With r2SCAN+rVV10, we obtain for In₂CuSe₄ (space group I4̄) a lowest plasma energy E_p over electric-field directions of 2.54 eV, an intermediate principal plasma energy normalized to the largest of 1, a flat-surface absorptance averaged over the solar spectrum of 71 %, a daylight transmittance at a film thickness of 10 nm of 82 %, a −ε_1/ε_2 at 633 nm of 0.00 and a spectral reflectance at 633 nm of 16 %.

With PBEsol, we obtain for Sn₅Sc₂ (space group Pmmn) (wavelength: 633, thickness: 10) a lowest plasma energy E_p over electric-field directions of 2.88 eV, an intermediate principal plasma energy normalized to the largest of 0.95, a spectral reflectance at 633 nm of 66 %, a −ε_1/ε_2 at 633 nm of 0.43, a perceptual lightness L* of 83 and an a* value of 2.

Calculations on Zr4Pd2O (space group Fd-3m) (wavelength: 633, thickness: 10) with PBEsol yield a lowest plasma energy E_p over electric-field directions of 1.80 eV, an intermediate principal plasma energy normalized to the largest of 1, a spectral reflectance at 633 nm of 51 %, a −ε_1/ε_2 at 633 nm of 0.07, a perceptual lightness L* of 72 and an a* value of 5.

Calculations on Al₃La₄O₁₀ (space group I4/mmm) with r2SCAN yield a lowest plasma energy E_p over electric-field directions of 0.38 eV, an intermediate principal plasma energy normalized to the largest of 1, a flat-surface absorptance averaged over the solar spectrum of 84 %, a daylight transmittance at a film thickness of 10 nm of 88 %, a −ε_1/ε_2 at 633 nm of 0.00 and a spectral reflectance at 633 nm of 11 %.

Calculations on AlW₂Si₃ (space group P4mm) (wavelength: 555, thickness: 200) with PBEsol yield a lowest plasma energy E_p over electric-field directions of 2.19 eV, an intermediate principal plasma energy normalized to the largest of 1, a spectral reflectance at 555 nm of 45 %, a −ε_1/ε_2 at 555 nm of 0.00, a perceptual lightness L* of 73 and an a* value of -1.

With r2SCAN+rVV10, we obtain for In4AsSe3 (space group I4/mmm) a lowest plasma energy E_p over electric-field directions of 6.08 eV, an intermediate principal plasma energy normalized to the largest of 1, a flat-surface absorptance averaged over the solar spectrum of 42 %, a daylight transmittance at a film thickness of 10 nm of 56 %, a −ε_1/ε_2 at 633 nm of 0.00 and a spectral reflectance at 633 nm of 17 %.

Calculations on Ti3O4 (space group I4/mmm) (wavelength: 633, thickness: 10) with r2SCAN yield a lowest plasma energy E_p over electric-field directions of 2.28 eV, an intermediate principal plasma energy normalized to the largest of 1, a width of the transparency window above the lowest plasmon of 1.44 eV, a spectral reflectance at 633 nm of 88 %, a −ε_1/ε_2 at 633 nm of 2.61 and a perceptual lightness L* of 94.

With r2SCAN, we obtain for Co2FeAl (space group Fm-3m) a lowest plasma energy E_p over electric-field directions of 5.74 eV, an intermediate principal plasma energy normalized to the largest of 1, a flat-surface absorptance averaged over the solar spectrum of 42 %, a daylight transmittance at a film thickness of 10 nm of 10 %, a −ε_1/ε_2 at 633 nm of 0.00 and a spectral reflectance at 633 nm of 60 %.

With r2SCAN, we obtain for Bi₂K₅Sb₂ (space group C2/m) (wavelength: 633, thickness: 10) a lowest plasma energy E_p over electric-field directions of 0.44 eV, an intermediate principal plasma energy normalized to the largest of 0.39, a width of the transparency window above the lowest plasmon of 0.56 eV, a spectral reflectance at 633 nm of 27 %, a −ε_1/ε_2 at 633 nm of 0.00 and a perceptual lightness L* of 59.

With r2SCAN, we obtain for Pd5Te2 (space group C2/m) a lowest plasma energy E_p over electric-field directions of 3.09 eV, an intermediate principal plasma energy normalized to the largest of 0.94, a −ε_1/ε_2 at 800 nm of 0.49, a spectral reflectance at 800 nm of 64 % and a reflectance contrast between polarisations at 800 nm of 8 points.

With r2SCAN, we obtain for Ga₂CoY (space group Cmcm) (wavelength: 633, thickness: 10) a lowest plasma energy E_p over electric-field directions of 1.85 eV, an intermediate principal plasma energy normalized to the largest of 0.56, a spectral reflectance at 633 nm of 51 %, a −ε_1/ε_2 at 633 nm of 0.00, a perceptual lightness L* of 78 and an a* value of -3.

Calculations on InZr2Te4 (space group P2/m) (wavelength: 555, thickness: 200) with PBEsol yield a lowest plasma energy E_p over electric-field directions of 1.55 eV, an intermediate principal plasma energy normalized to the largest of 0.98, a spectral reflectance at 555 nm of 29 %, a −ε_1/ε_2 at 555 nm of 0.00, a perceptual lightness L* of 61.7 and an a* value of 2.

Calculations on Al₁₆Pd₃Y₄ (space group P4/mmm) (wavelength: 633, thickness: 10) with PBEsol yield a lowest plasma energy E_p over electric-field directions of 2.01 eV, an intermediate principal plasma energy normalized to the largest of 1, a spectral reflectance at 633 nm of 58 %, a −ε_1/ε_2 at 633 nm of 0.00, a perceptual lightness L* of 82 and an a* value of -1.

Calculations on IrZrGe (space group Pnma) (wavelength: 633, thickness: 10) with r2SCAN yield a lowest plasma energy E_p over electric-field directions of 2.60 eV, an intermediate principal plasma energy normalized to the largest of 0.81, a spectral reflectance at 633 nm of 52 %, a −ε_1/ε_2 at 633 nm of 0.00, a perceptual lightness L* of 75 and an a* value of 2.

Calculations on barium platinate (BaPtO₃) (space group Pm3̄m) with r2SCAN yield a lowest plasma energy E_p over electric-field directions of 4.86 eV, an intermediate principal plasma energy normalized to the largest of 1, a flat-surface absorptance averaged over the solar spectrum of 47 %, a daylight transmittance at a film thickness of 200 nm of 0.00 %, a −ε_1/ε_2 at 555 nm of 0.25 and a spectral reflectance at 555 nm of 31 %.

With PBEsol, we obtain for CrHfSi (space group Pnma) (wavelength: 555, thickness: 200) a lowest plasma energy E_p over electric-field directions of 2.40 eV, an intermediate principal plasma energy normalized to the largest of 0.85, a spectral reflectance at 555 nm of 57 %, a −ε_1/ε_2 at 555 nm of 0.03, a perceptual lightness L* of 79.8 and an a* value of -3.